Computed values

Stillinger-Weber (force field) predicts that the (100) surface of Cd5S3Se2 (I-4m2) (8.4 Å film) has a surface energy of 0.85 J/m^2.

PW91 predicts that the (110) face of ordered NiGe0.5Si0.5 (Pmm2) (6.9 Å film) (remark: doubtful: it includes the strain energy of another functional's geometry) has a surface energy of 0.76 J/m^2.

DFT (PBEsol) gives the (11-20) face of silicon carbide (R-3m) (9.2 Å film) (remark: doubtful: it includes the strain energy of another functional's geometry) a surface energy of 2.61 J/m^2. When SiC (phase not stated) is measured, the mean surface energy is 2.8 J/m² (ceramic).

DFT (PBE) gives the (010) surface of TaVH (Fdd2) (6.8 Å film) a surface energy of 1.94 J/m^2.